When Li on Al's site next to interstitial H in wurtzite AlN (space group P63mc) (charge 0, spin 1/2, about Cs symmetry, nucleus: N with 4 Al at 1.88 to 1.90 Å, 2.9 Å from the atom with the most spin, mean of 2 alike) is calculated with DD-PBE0 on HSE06 geometries, the isotropic hyperfine parameter A_iso of ¹⁴N is 2.76 MHz, the nitrogen-14 anisotropic hyperfine parameter (A∥ − a)/2 is 2.58 MHz, the quadrupolar coupling constant CQ for nitrogen-14 is 0.18 MHz and the Voronoi spin population of the atom is 0.044 electrons.